DFT results

Hf2ZrNiSi4 in Pm, +2% strain along the [010] axis, no transverse cell relaxation by MACE-MPA-0 (machine-learned potential) => energy relative to the unstrained cell 4.580 meV/atom, uniaxial stress, positive in tension 4.412 GPa
ordered Ge0.75Sn0.25Se0.875Te0.125 in Pm, +3% (001) biaxial strain by MACE-MPA-0 (machine-learned potential) => energy relative to the unstrained cell 2.627 meV/atom, mean in-plane stress, positive in tension 0.476 GPa
Fe3Co2Ni in Cmmm, under biaxial strain of +1.5% in the (010) plane, other dimensions fixed by EAM (force field) (remark: doubtful: it relaxed to a cell whose proportions differ from the given one's by over 8%) => energy relative to the unstrained cell 6.100 meV/atom, mean in-plane stress, positive in tension 5.507 GPa
β-Si3N4 in P63/m, -2.4% biaxial strain in the (0001) plane by MACE-MPA-0 (machine-learned potential) => energy relative to the unstrained cell 20.60 meV/atom, mean in-plane stress, positive in tension -13.17 GPa